Simulation summary

Calculations on the polar o-phase of Hf₀.₅Zr₀.₅O₂ (Pca2_1) with Si substituting 6.25% of the cations and 3.12% of the O sites left vacant without charge compensation (0 GPa, Hf₁₅Zr₁₅Si₂O₆₂ quasirandom supercell, single configuration, single domain, 1-axis on the long axis, 3-axis on the polarization vector as defined from cubic fluorite) with r2SCAN meta-GGA (remark: not checked against measurements; the polar phase is strongly distorted; functionals disagree widely) yield a piezoelectric constant d33,f of a clamped film (along c) of -7.71 pm/V.

With B2GP-PLYP-D3(BJ)//ωB97X-D3(BJ), we obtain for gaseous CoCp(NH3) (name: ammine(cyclopentadienyl)cobalt) (remark: not checked against measurements; a structure keeps a stray imaginary mode; the ion is at best metastable) an anion vertical detachment energy (the anion is in loosely held pieces) of 1.17 eV.

With r²SCAN+rVV10, we obtain for (benzene)(1,3-cyclohexadiene)ruthenium adsorbed on a full inhibitor layer of butanethiol (bound by BuSH → C4H9S* + ½ H2; 5.7 per nm²), less one molecule per cell, on clean Ru(0001) (1.57 nm² surface unit cell) (remark: not checked against measurements) a molecular adsorption energy (negative if bound) of -0.66 eV.

With r²SCAN-D4//ωB97X-D3(BJ), we obtain for the gas-phase ion-pair formation e⁻ + AsH2(OEt) → AsH(OEt)⁺ + H⁻ + e⁻ (remark: not checked against measurements) a thermochemical threshold energy at 0 K of 10.06 eV.

With rev-vdW-DF2, we obtain for the reaction N2* → 2 N* on Rh(211) (remark: not checked against measurements) a reaction energy (each species adsorbed separately) of -0.47 eV.

With DFT (PBEsol), we obtain for off-center Cl on Zr's site in ZrSi₂ [Cmcm] (remark: not checked against measurements) a formation energy relative to that of Cl's most stable site (extreme Zr-rich limit, where a native defect costs no energy) of 5.26 eV, a formation energy relative to that of Cl's most stable site (extreme Si-rich limit, where a native defect costs no energy) of 0.00 eV and a formation energy relative to that of Cl's most stable site (chemical potentials midway between their two extremes) of 2.53 eV.

With HSE06 hybrid DFT, we obtain for Y on the Be site in wurtzite BeO (μ_i = μ_i(pure element) for every species) (remark: a hybrid suits this metal reservoir poorly; not checked against measurements) a formation energy with Fermi level in mid gap of 3.66 eV, a most stable charge with Fermi level in mid gap of 1 e, a formation energy with Fermi level at valence band top (charge +1) of -1.12 eV, a formation energy with Fermi level at valence band top (charge 0) of 6.54 eV, a formation energy with Fermi level at valence band top (charge -1) of 14.76 eV and a formation energy with Fermi level at valence band top (charge -2) of 23.31 eV.

With HSE06 hybrid DFT, we obtain for P on the N site in wurtzite AlN (ground-state structure at each charge state q) (remark: not checked against measurements) a transition level above valence band (+1/0) of 0.96 eV, a pressure coefficient of the transition level's height above the valence band (+1/0) of 6 meV/GPa and a pressure coefficient of the transition level's depth below the conduction band (+1/0) of 37 meV/GPa.

With r2SCAN meta-GGA, we obtain for an O atom (bonded to 3 In and 1 Zn; 3.53 Å from the defect) at interstitial H (charge -1; as a hydroxyl; nearest metals In at 2.2 Å, Zn at 2.4 Å, Zn at 2.5 Å, In at 2.5 Å and In at 2.9 Å) in amorphous InGaZnO_x (In/Ga/Zn molar ratio 5/1/6) (remark: not checked against measurements; a learned potential made the glass; metals trap two of the electrons, and in HSE06 such forms are almost never as stable as charge +1; includes a lasting rearrangement of the glass; without the cell's charged background, about 0.2 eV higher per unit of positive charge; with the core hole its sign may differ) an initial-state O 1s binding-energy shift (relative to its element's mean in the defect-free film) of 0.10 eV and an initial-state O 1s binding-energy shift (relative to the same atom without the defect) of -0.05 eV.

Calculations on the gas-phase dissociation InMe2(OCH2CF3)⁻ → InMe2 + OCH2CF3⁻ with ωB97M-V//ωB97X-D3(BJ) (remark: not checked against measurements) yield a dissociation energy at 0 K of 2.01 eV.

With HSE06 on r²SCAN geometries, we obtain for a Zn atom (bonded to 4 O; 3.67 Å from the defect) at an O vacancy holding two H (charge 0; as two H on metals; the missing O was bonded to 2 Ga and 1 Zn; nearest metals Ga at 1.8 Å, Zn at 1.9 Å, Ga at 2.2 Å, Zn at 3.2 Å and Ga at 3.2 Å) in a-GaZnO (Ga:Zn = 1:1) (remark: such values missed their lab check; a learned potential made the glass) a quadrupole coupling C_Q of ⁶⁷Zn of 9.5 MHz.

Calculations on the reaction SiN(CH3)2* → N(CH3)2* + Si* on Si/Ti-terminated C54-TiSi2(131) (axes a < b < c) with RPBE//rev-vdW-DF2 (remark: not checked against measurements) yield a reaction energy (each species adsorbed separately) of -0.07 eV.

With harmonic transition-state theory on optB88-vdW//rev-vdW-DF2, we obtain for the dissociation AlH(acac)* → AlH* + acac* on the Al/Rh-terminated RhAl(110) surface (acac: acetylacetonate) (remark: the same calculation in rev-vdW-DF2 missed its lab check on barriers; the saddle has no imaginary mode on a rigid slab; DFT didn't follow the whole path) a log10 of the forward rate constant in s⁻¹ (200 °C) of -9.2, a log10 of the forward rate constant in s⁻¹ (300 °C) of -5.7, a log10 of the forward rate constant in s⁻¹ (400 °C) of -3.2 and a log10 of the backward rate constant in s⁻¹ (300 °C, per site at unit coverages) of 8.3.

With r²SCAN ΔSCF, we obtain for a substitutional O impurity adjacent to a substitutional As impurity in C [Fd-3m] (charge +1, atom: C with 1 O at 1.42 Å and 3 C at 1.49 to 1.59 Å, 1.4 Å from the defect) (remark: such values missed their lab check) a core-level C 1s binding-energy shift (relative to the perfect crystal) of 2.75 eV, an initial-state part of the C 1s shift (relative to the perfect crystal) of 2.71 eV and a final-state (screening) part of the C 1s shift (relative to the perfect crystal) of 0.04 eV.

Calculations on interstitial Li at the single Shockley stacking fault (3,1) on (0001) in SiC [P63mc] (4H polytype, Zhdanov numbers counted towards the Si face, charge +1) with r²SCAN (VASP) yield a Bader charge of Li (on the lowest site in or beside the fault) of 0.8 e, a shortest Li-C distance (on the lowest site in or beside the fault) of 1.889 Å, a Bader charge of Li (far from the fault) of 0.8 e and a shortest Li-C distance (far from the fault) of 1.889 Å.

Calculations on the gas-phase dissociative ionization e⁻ + FeCpCl(CO)2 → FeCpCl(CO)⁺ + CO + 2 e⁻ with PBE0-D3(BJ)//ωB97X-D3(BJ) (remark: not checked against measurements) yield a thermochemical threshold energy at 0 K of 8.42 eV.

With ωB97X-D3(BJ), we obtain for gaseous Ir(hfac)(cod) (name: (1,5-cyclooctadiene)(hexafluoroacetylacetonato)iridium) a zero-point energy of 6.919 eV.

With r²SCAN+rVV10, we obtain for a surface O atom (bonded to 3 Hf, and to Ti of the adsorbate; 1.3 Å below the adsorbate-free surface's top heavy atom) beside the adsorbed product of the step O-H* + Ti(OiPr)4 → O-Ti(OiPr)3* + iPrOH on monoclinic HfO₂(-111) hydroxylated to 2.3 bridged and 2.3 terminal OH groups/nm² (surface coverage 0.76 nm⁻²) (remark: the product may have lower forms) a shortest bond length O-Hf of 2.19 Å, a longest bond length O-Hf of 2.22 Å and a bond length O-Ti (to the adsorbate) of 2.07 Å.

Calculations on the gas-phase reaction WF4(OH)2 → WF3(OH)2 + F with PBE0-D3(BJ) yield a bond dissociation enthalpy at 298 K of 446.0 kJ/mol and a reaction entropy at 298 K and 1 bar of 138 J/(mol K).

With LAK + Boltzmann transport with a constant mean free path, we obtain for rock-salt LuBi [Fm-3m] (r2SCAN structure) (remark: the same calculation in r2SCAN missed its lab check; without dispersion, so weakly bound layers or chains may lie too far apart; the mean Hall coefficient's sign depends on the scattering that is assumed) an ordinary weak-field Hall coefficient at 295 K (negative if electron-like) of -8.71 ×10⁻¹⁰ m³/C.

Calculations on La-doped polar orthorhombic Hf₀.₅Zr₀.₅O₂ (Pca2₁) with La on 6.25% of cation sites and charge-compensating vacancies on 1.56% of O sites ((111)-oriented film at -1% biaxial strain, single Hf₁₅Zr₁₅La₂O₆₃ special quasirandom structure) with DFT (PBEsol) (remark: not checked against measurements) yield a lattice constant a of 5.244 Å, a lattice constant b of 5.045 Å and a lattice constant c of 5.095 Å.

Calculations on gaseous Si2H3 (name: disilenyl radical) with ωB97M-V//ωB97X-D3(BJ) yield a Si 3p share of the orbital emptied by vertical ionization of 94 %, a share of the orbital emptied by vertical ionization that lies outside the free atoms' occupied shells of 6 % and a root-mean-square radius of the orbital emptied by vertical ionization of 1.8 Å.

With DFT (PBEsol), we obtain for NiSi₂P₃ [Imm2] (structure optimized with r2SCAN, axes chosen so that b > c > a) a product ρλ of resistivity and mean free path (constant mean free path, along a) of 18.1 ×10⁻¹⁶ Ω m², a product ρλ of resistivity and mean free path (constant mean free path, along b) of 57.9 ×10⁻¹⁶ Ω m², a product ρλ of resistivity and mean free path (constant mean free path, along c) of 54.0 ×10⁻¹⁶ Ω m² and a product ρλ of resistivity and mean free path (constant mean free path, from the conductivity's mean over directions) of 33.0 ×10⁻¹⁶ Ω m².

Calculations on CsCl-type RuSi(110) with one adsorbed O atom per cell (96 Å² surface cell) with LAK + Boltzmann transport (remark: the same calculation in r2SCAN missed its lab check on pure metals; a wider cell would probably scatter more) yield a diffuseness 1 - p of electron scattering (share of drift momentum lost, 0 if specular) of 0.371, an added resistivity times thickness per surface of a thick film (averaged over current directions) of 11.99 μΩ cm nm, an added resistivity times thickness per surface of a thick film (current along [001]) of 6.76 μΩ cm nm, an added resistivity times thickness per surface of a thick film (current along [1-10]) of 17.34 μΩ cm nm, a diffuse-scattering cross-section per defect of 7.7 Å² and a rise in resistivity times thickness over the clean surface's, scaled to one defect per nm² of 2.49 μΩ cm nm.

With transition-state theory on optB88-vdW//r²SCAN+rVV10, we obtain for the reaction ethanedithiol → C2H5S2* + H* (by S-H scission, with the H going to the surface's N; ethanedithiol = 1,2-ethanedithiol) on bare TiN(100) surface (lateral cell area 1.16 nm², under 10 Pa of gas) (remark: r2SCAN+rVV10 missed its lab check on sticking probabilities; its electronic state is in doubt) a log10 of the rate constant of the reaction from the adsorbed state in s⁻¹ (250 °C) of 11.1.

Calculations on a Mn interstitial in cubic GaAs with HSE06 hybrid DFT (remark: a lower state may be missing; a further charge may be stable; this method missed its lab check) yield a highest stable charge of 2 e and a lowest stable charge of 0.00 e.

With harmonic transition-state theory on RPBE//rev-vdW-DF2, we obtain for the fragmentation of BH₂N(C(CH₃)(NCH(CH₃)₂))(CH(CH₃)₂) adsorbed on Cu(111) into the surface species BH₂ and N,N'-diisopropylacetamidinate (iPr-amd: N,N'-diisopropylacetamidinate) (remark: the reactant is unbound in this method, so this means little) a log10 of the forward rate constant in s⁻¹ (200 °C) of -0.5, a log10 of the forward rate constant in s⁻¹ (300 °C) of 1.9 and a log10 of the forward rate constant in s⁻¹ (400 °C) of 3.6.

With ωB97X-D3(BJ), we obtain for gaseous Bi(OtBu)3⁻ (doublet, anion of: tris(tert-butoxo)bismuth) a zero-point energy of 10.199 eV.

Calculations on gaseous [Sn(OEt)2]2 with PBE0-D3(BJ) yield a shortest Sn-O distance (centre to ligand) of 1.991 Å, a longest Sn-O distance (centre to ligand) of 2.173 Å, an intrinsic atomic orbital charge on the central Sn of 0.94 e, a Bader charge on the central Sn of 1.37 e and a distance between the two central atoms of 3.498 Å.

With r²SCAN + Boltzmann transport, we obtain for Si-terminated fluorite NiSi2(111) with an ordered adlayer of one H atom per primitive surface cell (as-cut spacing of 0.78 Å from the top layer to the (Ni) layer below, primitive surface cell) (remark: this method missed its lab check on pure metals; the layer's order was imposed; the layer has no moiré or disorder to scatter from) a diffuseness 1 - p of electron scattering (share of drift momentum lost, 0 if specular) of 0.499 and an added resistivity times thickness per surface of a thick film of 15.14 μΩ cm nm.

Calculations on HCOO adsorbed on Mo(110) precovered with 6.2 O per nm² (1.12 nm² cell) with rev-vdW-DF2 (remark: this method missed its lab check on clean surfaces) yield a formation energy (against H2O(g), CH4(g) and H2(g)) of 0.20 eV and a change in adsorption energy from the clean surface (positive if weaker) of 0.35 eV.

With HSE06 on r²SCAN+rVV10 geometries, we obtain for Sr-doped polar orthorhombic ZrO₂ (Pca2₁) with Sr on 3.12% of cation sites and charge-compensating vacancies on 1.56% of O sites (uniform switching with polar-spacer interchange, (001) film, ε_biax = 0%, one quasirandom Zr₃₁SrO₆₃ cell) (remark: not checked against measurements) a switching barrier of 42.9 meV per formula unit.